Calculated properties

MgFe4Sn6 (space group I-42m), (100)-oriented surface, 9.8 Å thick film by optB88-vdW (remark: doubtful) → spin polarisation near the Fermi level -28.31 %
TiVSnS6 (space group R3), sheet, 1 layer by r2SCAN+rVV10 → density of states within about 0.2 eV of the Fermi level 0.318 states/eV per atom
KAl2NbO6 (space group C2/c), (001)-oriented surface, 11.3 Å thick film by DFT (LDA) → electron affinity 3.80 eV
ordered Hg0.5Zn0.5Se0.25Te0.75 (space group R3m) by BLYP → calculated gap between filled and empty levels 0.000 eV
Pt8PdAl2 (space group C2/m), (001)-oriented surface, 17.8 Å thick film by WC → work function 4.86 eV
SnGe6Se2S3Te2 (space group Imm2) by DFT (r2SCAN) → density 5.134 g/cm³, mean distance to the nearest neighbour 2.621 Å, lattice constant a 3.909 Å, lattice constant b 5.751 Å, lattice constant c 30.61 Å, mean distance from Se to its 6 nearest neighbours 2.924 Å
CdHg3S2Te2 (space group Amm2) by DFT-PBEsol → volume 29.7 Å³/atom
ordered YSe0.75S0.25 (space group Pm-3m), neutral missing sulfur atom (V_S), 32-atom supercell, elemental reference states by PET-OMAD-S (machine-learned potential) → formation energy 4.30 eV
Ag2In3Sn2 (space group C2/m), (100)-oriented surface, 8.3 Å thick film by DFT (LDA) → work function 4.30 eV
Ga3NPSb (space group Cm), (010)-oriented surface, 3.7 Å thick film by DFT-PBEsol → surface energy 0.43 J/m2
W2B (space group I4/mcm), substitutional lead impurity at the tungsten site (Pb_W), 25% Pb doping by AM05 → density of states within about 0.4 eV of the Fermi level 0.473 states/eV per atom
BaCuCoF6 (space group C2), (100)-oriented surface, 8.4 Å thick film by DFT-PBEsol → magnetic moment 0.44 μB/atom